{"compound": "Al_C at a C dangling-bond site backed by three Si atoms near the SiO2/4H-SiC{0001} interface", "system": "0.9 Å into the 4H-SiC from interface 2, the C face, (000-1), of 4H-SiC against SiO2", "method": "HSE", "remark": "one site in one model; its depth differs with its charge", "net spin moment (charge state -1) [μB]": 1, "length of the Al atom's shortest bond, to Si (charge state -1) [Å]": 2.317, "intrinsic atomic orbital (IAO) charge of the Al atom (charge state -1) [e]": -0.08, "largest Hirshfeld spin of one atom, on Al (charge state -1) [μB]": 0.47}